Calculated properties

Rb2TeN2 (C2/c) by HSE06 hybrid DFT => calculated widest gap near the Fermi level 2.647 eV, calculated gap between filled and empty levels 2.647 eV
Ta2WVS8 (Imm2), neutral vacancy on the S sublattice (v_{S}) (site 2 of 4), relative to the pure elements, supercell of 24 atoms by PET-MAD-S 1.6 (machine-learned potential) (remark: doubtful: it includes the strain energy of another functional's geometry) => defect formation energy 3.5 eV
Mn5B2Ge (Fmmm) by PBEsol+DMFT => largest lasting moment of a d shell in the paramagnet 1.278 μB, largest instantaneous moment of a d shell 2.240 μB
Pd3Ni (P63/mmc) by DFT-LDA => net moment 0.5 μB per atom
TiNb2Ru4Al (R-3m), neutral Ru-on-Al antisite, 32-atom cell, from the pure elements by r²SCAN+SOC => defect formation energy 2.7 eV
MoCo3Si5 (I-4m2), neutral Mo-on-Si antisite (site 3 of 3), 36-atom cell, from the pure elements by DFT-LDA (remark: doubtful: it includes the strain energy of another functional's geometry) => defect formation energy 1.3 eV
Y3Co2 (P-3m1) by HSE06 hybrid DFT (remark: doubtful: it includes the strain energy of another functional's geometry) => energy of formation 0.2 eV per atom
Zr2AuGe2 (P4/mbm), substitutional Sc on the Zr site (Sc_{Zr}), 1 out of 12 by GGA-PBEsol => substitution energy -0.4 eV
MgScCu2 (Fm-3m) by TM => density of states within about 0.2 eV of the Fermi level 0.658 states/eV per atom, mean Fermi velocity 5.094 10⁵ m/s
Hf2W10Mo9C21 (P-62m), two widely spaced dopants by HSE06 hybrid DFT (remark: doubtful: it includes the strain energy of another functional's geometry) => interaction energy of the pair (negative for attraction) -0.016 eV
NiPdAu4Sn8 (C2/m) by GGA-PBEsol => density of states within about 0.4 eV of the Fermi level 0.419 states/eV per atom, energy of mixing from PdAu2Sn4 and NiAu2Sn4 in the R-3m structure 1.583 meV/atom
dipotassium tetrafluorozincate (I4/mmm), (001) surface, 13.0 Å thin film by HSE06 hybrid DFT => mean distance to the nearest neighbour 2.222 Å, distance between the film's outermost nuclei 10.60 Å, shortest distance between two atoms 2.007 Å